HSE06 with spin–orbit coupling predicts that hole carriers in Ba3ZnNb2O9 (barium zinc niobium oxide) (P-3m1, #164) has a thermoelectric power (TEP) at 900 K with doping of 1e+18 per cubic centimetre of 852 μV/K, a thermoelectric power (TEP) at 900 K with doping of 1e+19 per cubic centimetre of 653 μV/K, a thermoelectric power (TEP) at 900 K with doping of 1e+20 per cubic centimetre of 455 μV/K and a thermoelectric power (TEP) at 900 K with doping of 1e+21 per cubic centimetre of 258 μV/K. r2SCAN with spin–orbit coupling gives hole carriers in ordered Na0.5Li1.5Si3 (Pnma, #62) (remark: The undoped crystal's own electrons and holes change the coefficient by 10 μV/K or more up to 10¹⁸ per cm³ at 300 K, up to 10¹⁹ at 600 K and up to 10²⁰ at 900 K, and the second set's often at heavier doping and lower temperature too. Those values hang on the gap, and on giving electrons and holes the same relaxation time. r2SCAN usually makes a gap too narrow. HSE06 gives these bands a gap of 0.47 eV) a thermoelectric power (TEP) at 900 K with doping of 1e+18 per cubic centimetre of 13 μV/K and a thermoelectric power (TEP) at 900 K with doping of 1e+19 per cubic centimetre of 54 μV/K. HSE06 with spin–orbit coupling predicts that hole carriers in ordered Hg0.25Zn0.75O (Pmn2_1, #31) has a thermoelectric power (TEP) at 900 K with doping of 1e+18 per cubic centimetre of 759 μV/K, a thermoelectric power (TEP) at 900 K with doping of 1e+19 per cubic centimetre of 576 μV/K, a thermoelectric power (TEP) at 900 K with doping of 1e+20 per cubic centimetre of 380 μV/K and a thermoelectric power (TEP) at 900 K with doping of 1e+21 per cubic centimetre of 197 μV/K. r2SCAN with spin–orbit coupling gives negative charge carriers (e⁻) in CuP3Sr2Zn2 (P6_3/mmc, #194) (remark: The undoped crystal's own electrons and holes change the coefficient by 10 μV/K or more up to 10¹⁹ per cm³ at 600 K and up to 10²⁰ at 900 K, and the second set's often at heavier doping and lower temperature too. Those values, of which some even have their sign reversed, hang on the gap, and on giving electrons and holes the same relaxation time. r2SCAN usually makes a gap too narrow. HSE06 gives these bands a gap of 0.81 eV) a thermoelectric power (TEP) at 900 K with doping of 1e+18 per cubic centimetre of 11 μV/K.